compound & symmetry & system & theory & result \\
\hline
Fe3Pt12Al & P4/mmm & +2.25% biaxial strain in the (001) plane, other dimensions held & PBEsol+DMFT & largest long-lived d-shell local moment in the paramagnetic state 2.942 Bohr magnetons; largest equal-time local magnetic moment of any d shell 3.071 Bohr magnetons \\
tetragonal Nb$_2$MoAl & P4/mmm & - & DFT-LDA & near-Fermi-level density of states (DOS, window half-width ≈ 0.4 eV) 0.771 states/eV per atom \\
CaSeF & C2/m & - & PBEsol+D3 & atomic volume 20.2 A^3/atom \\
TiZnGa2 & P4/mmm & - & LDA (VWN) & near-Fermi-level density of states (DOS, window half-width ≈ 0.2 eV) 0.285 states/eV per atom; ⟨v$_F$⟩ 6.666 10⁵ m/s \\